Crystal & Space group & Method & Remark & Result \\
\hline
cubic Zn$_{2}$P$_{3}$N$_{6}$ & I-43m, no. 217 & DFT-r2SCAN & - & energy gain upon hole self-trapping 1.04 eV; hole polaron level depth (ε$_{pol}$ − E$_{VBM}$) 2.22 eV \\
K2CN2 & C2/m & r2SCAN+rVV10 & - & energy gain upon hole self-trapping 0.49 eV; hole polaron level depth (ε$_{pol}$ − E$_{VBM}$) 1.21 eV \\
Y3TaO7 & C2221 & DFT-r2SCAN & - & energy gain upon hole self-trapping 0.67 eV; hole polaron level depth (ε$_{pol}$ − E$_{VBM}$) 1.95 eV \\
monoclinic SiHSeF & Pm, no. 6 & r2SCAN+rVV10 & - & energy gain upon hole self-trapping 0.26 eV; hole polaron level depth (ε$_{pol}$ − E$_{VBM}$) 0.83 eV \\
K$_2$ZnGeO$_4$ & #29 & DFT-r2SCAN & - & energy gain upon hole self-trapping 0.62 eV; hole polaron level depth (ε$_{pol}$ − E$_{VBM}$) 1.42 eV \\
trigonal gallium sulfide Ga$_{2}$S$_{3}$ & P-3c1, no. 165 & r2SCAN+rVV10 & - & energy gain upon hole self-trapping 0.22 eV; hole polaron level depth (ε$_{pol}$ − E$_{VBM}$) 0.67 eV \\
cubic ordered In$_{0.25}$Al$_{0.75}$P & P-43m, no. 215 & DFT-r2SCAN & no self-trapped carrier was found & energy gain upon hole self-trapping 0.00 eV \\
orthorhombic potassium aluminum oxide KAl$_{3}$O$_{5}$ & P2$_{1}$2$_{1}$2$_{1}$, no. 19 & DFT-r2SCAN & - & energy gain upon hole self-trapping 0.82 eV; hole polaron level depth (ε$_{pol}$ − E$_{VBM}$) 2.20 eV \\
rhombohedral KTiO$_{4}$H$_{3}$ & R-3, no. 148 & r2SCAN+rVV10 & - & energy gain upon hole self-trapping 1.12 eV; hole polaron level depth (ε$_{pol}$ − E$_{VBM}$) 2.81 eV; depth of the small hole polaron state localised on oxygen 2.81 eV \\
monoclinic Zn$_{12}$Mg$_{3}$GeF$_{32}$ & C2, no. 5 & r2SCAN+rVV10 & - & energy gain upon hole self-trapping 1.73 eV; hole polaron level depth (ε$_{pol}$ − E$_{VBM}$) 3.28 eV \\
cubic magnesium oxide MgO & Fm-3m, no. 225 & DFT-r2SCAN & - & energy gain upon hole self-trapping 0.33 eV; hole polaron level depth (ε$_{pol}$ − E$_{VBM}$) 1.12 eV \\
Ba2TiO4 & P21/c & DFT-r2SCAN & - & energy gain upon hole self-trapping 0.71 eV; hole polaron level depth (ε$_{pol}$ − E$_{VBM}$) 2.03 eV \\
trigonal thorium protactinium oxide Th$_{2}$Pa$_{2}$O$_{9}$ & P-3m1, no. 164 & DFT-r2SCAN & - & energy gain upon hole self-trapping 0.57 eV; hole polaron level depth (ε$_{pol}$ − E$_{VBM}$) 1.45 eV \\
Mg2SnO4 & P4122 & r2SCAN+rVV10 & - & energy gain upon hole self-trapping 0.72 eV; hole polaron level depth (ε$_{pol}$ − E$_{VBM}$) 1.98 eV \\
Ba6Zn6Ge6O23(O2) & P1 & DFT-r2SCAN & - & energy gain upon hole self-trapping 1.50 eV; hole polaron level depth (ε$_{pol}$ − E$_{VBM}$) 3.17 eV \\
trigonal SrAs$_{2}$O$_{6}$ & P-31m, no. 162 & DFT-r2SCAN & - & energy gain upon hole self-trapping 0.90 eV; hole polaron level depth (ε$_{pol}$ − E$_{VBM}$) 2.24 eV \\
hexagonal La$_{2}$O$_{3}$ & - & DFT-r2SCAN & - & energy gain upon hole self-trapping 0.50 eV; hole polaron level depth (ε$_{pol}$ − E$_{VBM}$) 1.41 eV \\
alpha-Cs2MoO4 & Pnma & DFT-r2SCAN & - & energy gain upon hole self-trapping 0.89 eV; hole polaron level depth (ε$_{pol}$ − E$_{VBM}$) 2.69 eV \\
triclinic BaTeO$_{2}$F$_{4}$ & P1, no. 1 & DFT-r2SCAN & - & energy gain upon hole self-trapping 1.23 eV; hole polaron level depth (ε$_{pol}$ − E$_{VBM}$) 2.70 eV \\
monoclinic Mg$_{3}$P$_{2}$O$_{8}$ & P2$_{1}$/c, no. 14 & DFT-r2SCAN & - & energy gain upon hole self-trapping 1.44 eV; hole polaron level depth (ε$_{pol}$ − E$_{VBM}$) 3.46 eV; depth of the small hole polaron state localised on oxygen 3.46 eV \\
monoclinic potassium copper chloride K$_{4}$CuCl$_{5}$ & C2/m, no. 12 & DFT-r2SCAN & - & energy gain upon hole self-trapping 1.39 eV; hole polaron level depth (ε$_{pol}$ − E$_{VBM}$) 2.24 eV \\
monoclinic Ba$_{2}$Si$_{3}$O$_{8}$ & P2$_{1}$/c, no. 14 & DFT-r2SCAN & - & energy gain upon hole self-trapping 1.20 eV; hole polaron level depth (ε$_{pol}$ − E$_{VBM}$) 2.71 eV; depth of the small hole polaron state localised on oxygen 2.71 eV \\
alpha-Ga$_{2}$O$_{3}$ & - & DFT-r2SCAN & - & energy gain upon hole self-trapping 0.56 eV; hole polaron level depth (ε$_{pol}$ − E$_{VBM}$) 1.80 eV \\
L-SbOF & - & r2SCAN+rVV10 & - & energy gain upon hole self-trapping 0.22 eV; hole polaron level depth (ε$_{pol}$ − E$_{VBM}$) 1.36 eV \\
orthorhombic Al$_{3}$Na$_{3}$K$_{6}$H$_{4}$F$_{14}$ & Immm, no. 71 & DFT-r2SCAN & - & energy gain upon hole self-trapping 0.98 eV; hole polaron level depth (ε$_{pol}$ − E$_{VBM}$) 3.16 eV \\
orthorhombic V$_{2}$TeO$_{7}$ & P2$_{1}$2$_{1}$2$_{1}$, no. 19 & DFT-r2SCAN & - & energy gain upon hole self-trapping 1.01 eV; hole polaron level depth (ε$_{pol}$ − E$_{VBM}$) 2.44 eV \\
orthorhombic perovskite TaNaO$_{3}$ & Pnma, no. 62 & DFT-r2SCAN & - & energy gain upon hole self-trapping 0.60 eV; hole polaron level depth (ε$_{pol}$ − E$_{VBM}$) 1.83 eV \\
monoclinic Rb$_{2}$SH$_{2}$Se & Pm, no. 6 & DFT-r2SCAN & - & energy gain upon hole self-trapping 0.64 eV; hole polaron level depth (ε$_{pol}$ − E$_{VBM}$) 2.28 eV \\
K2(NO2)(NO3) & P1 & DFT-r2SCAN & - & energy gain upon hole self-trapping 1.48 eV; hole polaron level depth (ε$_{pol}$ − E$_{VBM}$) 2.99 eV \\
cubic TiAlLaSrO$_{6}$ & F-43m, no. 216 & DFT-r2SCAN & - & energy gain upon hole self-trapping 0.26 eV; hole polaron level depth (ε$_{pol}$ − E$_{VBM}$) 0.97 eV \\
zavaritskite (BiOF) & - & DFT-r2SCAN & - & energy gain upon hole self-trapping 0.42 eV; hole polaron level depth (ε$_{pol}$ − E$_{VBM}$) 1.43 eV \\
Sr2Si3O8 & P-1 & DFT-r2SCAN & - & energy gain upon hole self-trapping 1.13 eV; hole polaron level depth (ε$_{pol}$ − E$_{VBM}$) 2.84 eV; depth of the small hole polaron state localised on oxygen 2.84 eV \\